Computed values

At the r²SCAN level, Cu$_3$Ir$_{18}$Ta$_{19}$ [Pmm2] shows a formation energy of -0.54 eV/atom.